Calculated properties

Crystal & Space group & System & Theory & Remark & Result \\
\hline
monoclinic HfO2 & P21/c & F on O's site next to interstitial H, charge -1, spin 1/2, on the O site with 3 Hf at a mean 2.08 Å, about C1 symmetry, nucleus: Hf with 7 O at 2.05 to 2.22 Å, 4.08 Å from the atom with the most spin & HSE & hardly checked against measurements for such a metal; this charge is never the stable one; the orbital term is left out, and may be large; the isotropic part lacks core polarization & A$_{iso}$(¹⁷⁷Hf) 20.5 MHz; ¹⁷⁷Hf anisotropic hyperfine parameter b (A∥ = a + 2b) -0.83 MHz \\
near-interface V_O, SiO$_{2}$ on Si-strained Si$_{0.75}$Ge$_{0.25}$(001) & - & 0.9 Å into the Si0.75Ge0.25 from interface 1, total charge 0, reaction: Si-Si + HF → Si-F + H-Si & HISS & one path at one site in one model; the reactants have a lower arrangement; not checked against measurements & energy change from the isolated neutral site and gaseous HF to the initial state 0.12 eV \\
CNH$_{2}$* dissociation to CNH* + H* over the hexagonal MoSi$_{2}$(10$\bar{1}$1) surface with Si termination & - & - & harmonic transition-state theory on RPBE//rev-vdW-DF2 & the barrier may be too low, as DFT didn't follow the whole path & log10(k$_{f}$/s⁻¹) at 200 °C 1.4; log10(k$_{f}$/s⁻¹) at 300 °C 3.3; log10(k$_{f}$/s⁻¹) at 400 °C 4.7; log10 of the reverse rate coefficient in s⁻¹ per surface site at 300 °C, for unit coverages of the reacting species 3.6 \\
amorphous In-Ga-Zn oxide (In:Ga:Zn = 1:4:1) & - & Ga atom (neighbours O at 1.79, 1.88 and 1.92 Å; nearest metal In at 3.12 Å; 1.79 Å from the defect) with the most spin in its sphere at an O vacancy (charge +1; the missing O was bonded to 1 In and 2 Ga; nearest metals In at 1.4 Å, Ga at 1.8 Å, Ga at 3.2 Å, Ga at 3.3 Å and Ga at 3.4 Å) & r²SCAN & a learned potential made the glass; this form is never the stable one in HSE06 & l = 0 component of the spin population in the atom's PAW augmentation sphere 0.058 electrons; p-orbital spin population in the atom's PAW sphere 0.079 electrons; atomic d spin population ρ$_{d}$ within the PAW radius 0.012 electrons \\
the gas-phase dissociative ionization e⁻ + CuCl(PH3) → Cu(PH3)⁺ + Cl + 2 e⁻ & - & - & ωB97M-V//ωB97X-D3(BJ) & not checked against measurements & thermochemical threshold at 0 K 10.74 eV \\
exit-channel complex of the protolysis RhCl(PF3)2(g) + HI(g) → RhI(PF3)2(g) + HCl(g) & - & singlet state & r²SCAN-D4//ωB97X-D3(BJ) & not checked against measurements & H(298 K) − ΣH(free reactants, 298 K) -100.8 kJ/mol \\
strained H/GaN(0001) (ε$_{∥}$ = +1.5%, H-covered away from the active site) & - & reaction CH3* + H* → CH4(g) (recombinative desorption) at two neighbouring top atoms (Ga-CH3 and Ga-H), 3/4 ML H, 1.08 nm² supercell & transition-state theory on rev-vdW-DF2//r²SCAN+rVV10 & r2SCAN+rVV10 missed its lab check on barriers & log10[k(700 °C)/s⁻¹] 1.1; log10[k(900 °C)/s⁻¹] 3.2; log10[k(1100 °C)/s⁻¹] 4.6 \\
the reaction MoCl5* + Al* → MoCl4* + AlCl* on Mo(321) & - & - & RPBE//rev-vdW-DF2 & this method puts whole depositions too far uphill & reaction energy at infinite separation of the adsorbed species -0.78 eV \\
gas-phase dissociative ionization e⁻ + TiCpMe2 → TiMe2 + Cp⁺ + 2 e⁻ & - & - & PBE0-D3(BJ)//ωB97X-D3(BJ) & not checked against measurements & thermochemical threshold at 0 K 12.28 eV \\
zinc blende InP & F$\bar{4}$3m, no. 216 & sodium atom occupying an indium lattice site, lowest-energy structure taken separately for each charge & r²SCAN & - & relaxation volume of the defect with charge -1, electron chemical potential at the VBM 6.8 Å³; V$_{rel}$ (q = -1, E$_{F}$ = CBM) -6.9 Å³; ∂E^f/∂ε$_{biax}$, (001) plane, tensile ε > 0, q = -1, E$_{F}$ = VBM -26 meV/%; strain sensitivity of the defect formation energy under [110] uniaxial tensile stress, signed minimum over orientations (q = -1, Fermi level at VBM) -26 meV/%; maximum strain derivative of the defect formation energy over orientations, uniaxial tension along [110], charge state -1, Fermi level at the VBM 0 meV/% \\
pristine Cu(111) & - & Ta atom (bonded to 5 Cl, and to 2 Cu of the surface) of intact adsorbed TaCl5, surface coverage 1.14 nm⁻² & RPBE ΔSCF on r²SCAN+rVV10 geometries & not checked against measurements; less sure for a transition metal in a compound & Ta 4f7/2 CLS relative to Ta coordinated to 5 Cl in an isolated TaCl$_{5}$ molecule, with the pre-adsorption surface work function added -4.28 eV \\
a-In–Ga–Zn–O with cation ratio In:Ga:Zn = 3:1:2 & - & Zn atom (bonded to 4 O; 2.45 Å from the defect) at interstitial H (charge -1; as a hydroxyl; nearest metals Zn at 2.3 Å, Zn at 2.5 Å, In at 2.8 Å, In at 2.8 Å and Zn at 2.9 Å) & HSE06 on r²SCAN geometries & such values missed their lab check; a learned potential made the glass; it may ionize in a larger cell; metals trap two of the electrons, and in HSE06 such forms are almost never as stable as charge +1 & ⁶⁷Zn NQCC (C_Q) -24.7 MHz \\
amorphous InGaZnO4 (cooled at 3 K/ps) & - & In atom (neighbours O at 2.02, 2.07, 2.12, 2.22 and 2.25 Å; nearest metal Ga at 3.07 Å; 2.33 Å from the defect) at an O vacancy (charge +2; the missing O was bonded to 3 In and 1 Zn; nearest metals In at 2.2 Å, In at 2.3 Å, In at 2.6 Å, Zn at 2.7 Å and Ga at 3.1 Å) & LAK on r²SCAN geometries & such values missed their lab check, which had only other elements; a learned potential made the glass & ¹¹⁵In quadrupolar coupling constant C_Q 92 MHz; electric field gradient asymmetry parameter 0.69 \\
C5H5 adsorbate layer on the platinum (111) surface & - & simulation cell of 1.69 nm² in the surface plane & RPBE//rev-vdW-DF2 & not checked against measurements & adsorbate formation energy averaged over the layer, 0.6 nm⁻², with chemical potentials set by CH$_{4}$(g) and H$_{2}$(g) 5.86 eV; adsorbate formation energy averaged over the layer, 1.2 nm⁻², with chemical potentials set by CH$_{4}$(g) and H$_{2}$(g) 5.97 eV; adsorbate formation energy averaged over the layer, 1.8 nm⁻², with chemical potentials set by CH$_{4}$(g) and H$_{2}$(g) 6.13 eV; adsorbate formation energy averaged over the layer, 2.4 nm⁻², with chemical potentials set by CH$_{4}$(g) and H$_{2}$(g) 6.27 eV; adsorbate formation energy averaged over the layer, 3.0 nm⁻², with chemical potentials set by CH$_{4}$(g) and H$_{2}$(g) 6.72 eV; adsorbate formation energy averaged over the layer, 4.1 nm⁻², with chemical potentials set by CH$_{4}$(g) and H$_{2}$(g) 7.28 eV \\
gaseous PF2 & - & name: phosphorus difluoride & B2GP-PLYP-D3(BJ)//ωB97X-D3(BJ) & not checked against measurements & VIE 9.14 eV; adiabatic ionisation potential (AIP) 8.88 eV; EA_vert 0.41 eV; EA_ad 0.64 eV; VDE (anion) 0.87 eV \\
a-In–Ga–Zn–O with cation ratio In:Ga:Zn = 5:1:3 & - & O atom (of a hydroxyl; neighbours In at 2.14 Å (which has 5 O), In at 2.20 Å (6 O), In at 2.60 Å (5 O); H at 1.000 Å; 1.0 Å from the defect) at an O vacancy holding two H (charge +2; as one H on metal and a hydroxyl; the missing O was bonded to 3 In and 1 Zn; nearest metals In at 2.1 Å, In at 2.1 Å, In at 2.6 Å, Zn at 2.7 Å and In at 3.6 Å) & LAK on r²SCAN geometries & such values missed their lab check; a learned potential made the glass; includes a lasting rearrangement of the glass & NQCC C_Q for ¹⁷O -4.78 MHz; electric field gradient asymmetry parameter 0.48 \\
the gas-phase ion-pair formation e⁻ + SiF2Br2 → SiFBr2⁺ + F⁻ + e⁻ & - & - & PBE0-D3(BJ)//ωB97X-D3(BJ) & not checked against measurements & thermochemical threshold at 0 K 11.13 eV \\
Sc-substituted GaN in the layered hexagonal phase, kept flat, with Sc at 41.7% cation-site occupancy & - & in-plane lattice fixed to that of wurtzite (0001) at -3% biaxial strain, one Ga$_{28}$Sc$_{20}$N$_{48}$ special quasirandom structure & r²SCAN+rVV10 & - & cell volume divided by the number of cation sites 23.25 Å³; axial ratio 1.589; (σ$_{xx}$ + σ$_{yy}$)/2 with z along the plane normal, tensile positive -33.7 GPa \\
aluminum-doped tetragonal HfO$_{2}$ (space group P42/nmc) with Al on 6.25% of its cation sites and compensating vacancies on 1.56% of its O sites & - & lattice-matched to the polar phase's (111) plane under +1% biaxial strain, own minimum-energy orientation, cation disorder from a single Hf$_{30}$Al$_{2}$O$_{63}$ SQS & r²SCAN+rVV10 & not checked against measurements; the tetragonal cell is distorted, and is tetragonal only on average & smallest pseudocubic lattice constant 5.050 Å; intermediate pseudocubic lattice parameter 5.062 Å; largest pseudocubic lattice parameter 5.215 Å \\
gaseous TiCp(NMe2)3 & - & name: (cyclopentadienyl)tris(dimethylamido)titanium & ωB97X-D3(BJ) & - & Ti Hirshfeld charge 0.44 e; net Hirshfeld charge on the C₅H₅ ligand -0.03 e; minimum q$_{Hirshfeld}$ among the NMe₂ ligands -0.15 e; max q$_{Hirshfeld}$(NMe2 ligand) -0.12 e \\
dissociation of CH$_{2}$CHCHC* into CHCHCHC* and H* on the Si-terminated TiSi(210) surface (lattice parameters b < c < a) & - & - & harmonic transition-state theory on r²SCAN+rVV10//rev-vdW-DF2 & the same calculation in rev-vdW-DF2 missed its lab check on barriers & log10(k$_{f}$/s⁻¹) at 200 °C 6.1; log10(k$_{f}$/s⁻¹) at 300 °C 7.2; log10(k$_{f}$/s⁻¹) at 400 °C 8.1; log10 of the reverse rate coefficient in s⁻¹ per surface site at 300 °C, for unit coverages of the reacting species 3.1 \\
Ru & P6$_{3}$/mmc, no. 194 & rhenium solute on a ruthenium site at an edge ⟨a⟩ dislocation on the basal plane, b = 1/3⟨11-20⟩, line direction ⟨1-100⟩, slip plane (0001), one defect per 9.3 Å of dislocation line & RPBE on PBEsol geometries & the same calculation in r2SCAN missed its lab check in other metals & binding energy to the dislocation (positive = attractive) 0.11 eV \\
polar orthorhombic (Pca21) Hf$_{0.5}$Zr$_{0.5}$O$_{2}$ with Sr on 3.12% of the cation sites and compensating vacancies on 1.56% of the O sites & - & fully relaxed, single Zr$_{16}$Hf$_{15}$SrO$_{63}$ SQS & GGA-PBEsol & not checked against measurements & one third of the trace of the optical dielectric tensor 5.27 \\
bare (110) face of RuAl & - & surface Ru atom (bonded to 6 Al and 4 Ru, and to 2 C of the adsorbate; 0.2 Å above the adsorbate-free surface's top heavy atom; one of 2 alike) beside intact adsorbed pyridine, surface coverage 1.00 nm⁻² & RPBE ΔSCF on r²SCAN+rVV10 geometries & its lab check passed, but had no case like this & Ru 3d5/2 chemical shift referenced to the substrate's own Ru 3d5/2 line 0.24 eV \\